First-principles data

Calculations on Rh(100) with adsorbed PH3 with r2SCAN+rVV10//rev-vdW-DF2 (remark: the same calculation in rev-vdW-DF2 missed its lab check on binding energies) yield a harmonic Gibbs free energy of adsorption at 10 Pa and 200 °C of -0.88 eV, a harmonic Gibbs free energy of adsorption at 10 Pa and 300 °C of -0.66 eV and a harmonic Gibbs free energy of adsorption at 10 Pa and 400 °C of -0.44 eV. Calculations on CH2CNH adsorbed on the Al/Ru termination of RuAl(110) with r2SCAN+rVV10//rev-vdW-DF2 (remark: the same calculation in rev-vdW-DF2 missed its lab check on binding energies; the slab's lower magnetic state isn't used) yield a harmonic Gibbs free energy of adsorption at 10 Pa and 200 °C of -1.44 eV, a harmonic Gibbs free energy of adsorption at 10 Pa and 300 °C of -1.16 eV and a harmonic Gibbs free energy of adsorption at 10 Pa and 400 °C of -0.88 eV. With RPBE//rev-vdW-DF2, we obtain for CH2CHCHCH2 adsorbed on the Hf/N termination of HfN(100) (remark: the same calculation in rev-vdW-DF2 missed its lab check on binding energies) a harmonic Gibbs free energy of adsorption at 10 Pa and 200 °C of -0.14 eV, a harmonic Gibbs free energy of adsorption at 10 Pa and 300 °C of 0.14 eV and a harmonic Gibbs free energy of adsorption at 10 Pa and 400 °C of 0.41 eV. Calculations on AlCl2I surface species on a Ni2Al3(10-11) slab with aluminum termination with rev-vdW-DF2 (remark: this method missed its lab check on binding energies) yield a harmonic Gibbs free energy of adsorption at 10 Pa and 200 °C of -1.39 eV, a harmonic Gibbs free energy of adsorption at 10 Pa and 300 °C of -1.13 eV and a harmonic Gibbs free energy of adsorption at 10 Pa and 400 °C of -0.87 eV.